DFT results

1. Bi₂SnZn (space group R3m), neutral Sn vacancy, calculated in a cell of 28 atoms: WC electronic DOS in a window of about ±0.4 eV centered on the Fermi energy 0.372 states/eV per atom
2. Ga₄RbCs₃S₈ (space group C2): PBE+D3 direction-averaged hole mass mh (harmonic mean) 2.071 m_e, formation energy referenced to the C2/c phases of CsGaS₂ and RbGaS₂ 2.085 meV/atom
3. CrMo₇N₈ (space group Cm), C substitutional on N (site 5 of 6), 1 of 16 replaced: PBE substitutional energy 0.69 eV
4. Ag₄Mg₃Li (space group Im3̄m), Mn substitutional on Li, 1 of 4 replaced: r2SCAN electronic DOS in a window of about ±0.4 eV centered on the Fermi energy 0.317 states/eV per atom, spin polarisation near the Fermi level -11.57 %, total magnetization of the cell 4.146 μB, maximum local spin moment 4.293 μB